DFT results

| crystal | symmetry | system | theory | cell volume per atom [Å^3/atom] |
|---|---|---|---|---|
| SnPbSi6 | P-42m | - | LDA | 23.2 |
| HfZrN2 | C2/m | - | GGA-PBE | 11.9 |
| ZrMoCN | P3m1 | uniaxially strained by -1.5% along [0001] | LDA | 11.1 |
| Ga3PAs2 | I-4m2 | - | GFN1-xTB (tight binding) | 23.5 |
| BiInGa2O6 | P-3m1 | - | GGA-PBEsol | 12.5 |
| W2MoSi6 | C222 | biaxially strained by +1% in the (001) plane | rev-vdW-DF2 | 13.7 |
| WMoSe3Te | P3m1 | - | rev-vdW-DF2 | 21.7 |
| GeMoO5 | Pmn21 | uniaxially strained by -1.5% along [010] | PET-OMat-S (machine-learned potential) | 12.5 |